Simulation summary

Co at the Σ9 symmetric tilt grain boundary with [1-10] tilt axis and (221) habit plane in fcc Rh, one solute per 0.87 nm² of boundary area by RPBE (remark: only its sign in r2SCAN was checked against measurements) -> solute-induced change in the work of separation per solute atom in the Rice-Wang model, lowest-energy site on either fracture surface (negative = embrittling) -0.02 eV
amorphous In-Zn oxide (In:Zn = 2:1), In atom (neighbours O at 2.07, 2.13, 2.20 and 2.41 Å; nearest metal In at 3.06 Å; 1.82 Å from the defect) with the most spin in its sphere at an O vacancy (charge +1; the missing O was bonded to 3 In and 1 Zn; nearest metals In at 1.8 Å, In at 2.2 Å, Zn at 2.2 Å, In at 2.8 Å and In at 3.6 Å) by LAK on r²SCAN geometries (remark: not checked against measurements; a learned potential made the glass; it may ionize in a larger cell; the isotropic part lacks core polarization; this form is never the stable one in HSE06) -> ¹¹⁵In isotropic hyperfine coupling constant 3789 MHz, ¹¹⁵In A-tensor principal value (smallest by absolute value) 3717 MHz, ¹¹⁵In hyperfine coupling tensor principal component (intermediate in magnitude) 3720 MHz, principal value of A(¹¹⁵In) with the largest magnitude 3930 MHz
rocksalt MgO/BeO (001) superlattice, 3 and 1 cation planes in turn, stress-free, space group Pmc21, pseudocubic axes a ≤ b by DFT-LDA (remark: not checked against measurements; functionals give different space groups) -> cell parameter a 4.201 Å, cell length b 4.206 Å, c 3.918 Å, volume per formula unit 17.31 Å^3
[MoF₃(H₂O)₃] dissolved in water, quartet state, octahedral geometry by B3LYP-D4/C-PCM with no outer waters -> Mo-F distance 2.005 Å, length of the Mo–O(aqua) bond 2.220 Å
PtBi2 (P31m), r2SCAN structure by r2SCAN meta-GGA (remark: without dispersion, so weakly bound layers or chains may lie too far apart) -> average Fermi velocity 6.35 ×10⁵ m/s
Si₂N₂O (Cmc2₁, orthorhombic), Al(Si), spin-polarized, total moment 2 μB at charge state +1 and 1 μB at charge state 0 by HSE06 hybrid DFT (remark: from an extrapolated curve; such values missed their lab check) -> lattice relaxation energy in charge state +1, starting from the relaxed structure of charge state 0 0.75 eV, HR factor, q = +1, starting at the q = 0 geometry 11
amorphous 3:2:1 indium-gallium-zinc oxide, O atom (neighbours Ga at 1.87 Å (which has 5 O), Ga at 2.00 Å (5 O), In at 2.25 Å (6 O); 2.87 Å from the defect) at an O vacancy holding one H (charge 0; as H on metal; the missing O was bonded to 1 In, 1 Ga and 1 Zn; nearest metals Ga at 1.9 Å, In at 2.0 Å, Zn at 2.3 Å, In at 2.8 Å and Ga at 3.0 Å) by LAK on r²SCAN geometries (remark: a learned potential made the glass; it may ionize in a larger cell; this form is never the stable one in HSE06) -> integrated s spin density within the atom's PAW sphere 0.005 electrons, p component of the local spin magnetization in the PAW sphere 0.036 electrons
free pair of neutral copper and niobium atoms, lowest-lying state found, unrestricted orbitals by scalar-relativistic Hartree-Fock (remark: unlike r2SCAN's) -> net number of unpaired spins at a separation of 1.1 Å 6, net number of unpaired spins at a separation of 1.2 Å 6, net number of unpaired spins at a separation of 1.3 Å 6, net number of unpaired spins at a separation of 1.4 Å 6, net number of unpaired spins at a separation of 1.5 Å 6
amorphous Al₂O₃ with 7.2 OH/nm², diethyl disulfide adsorbed, surface cell area 1.11 nm², p = 10 Pa by transition-state theory on r²SCAN+rVV10 (remark: not checked against measurements; one patch of a glass that a learned potential made; the slab has a lower form) -> base-10 logarithm of the equilibrium fractional coverage of the intact adsorbate at 250 °C, without reactions -3.5
zinc-blende GeSi, Al(Si), ordered cell, defect charge -1, defect density 1e20 cm⁻³, scattering by free carriers not included by r²SCAN + T-matrix and Boltzmann transport (remark: this method missed its lab check on dopants that give free carriers; the change in the bonds probably reaches beyond the atoms calculated; the real, disordered material conducts heat much less well) -> κ_lat at 300 K with boundary scattering (L = 20 nm) 9.44 W/m-K, κ_lat at 300 K with boundary scattering (L = 100 nm) 23.6 W/m-K, κ_lat at 300 K with boundary scattering (L = 1000 nm) 53.8 W/m-K
LiSn intermetallic (P2/m, monoclinic), r2SCAN-relaxed structure, b < a < c by r²SCAN + spin-orbit coupling + Boltzmann transport with a constant relaxation time (remark: the same calculation in r2SCAN missed its lab check on Hall coefficients for a constant mean free path; so anisotropic that a polycrystal's value can lie far from the mean) -> directional mean of the ordinary Hall coefficient for ω_cτ ≪ 1 at 295 K (R_H < 0 for electrons) 0.639 ×10⁻¹⁰ m³/C
a (110) superlattice of rock-salt MgO and BeO, 7 and 1 cation planes in turn, stress-free, space group Pm by DD-PBE0 on r²SCAN+rVV10 geometries (remark: not checked against measurements) -> calculated E_gap 8.05 eV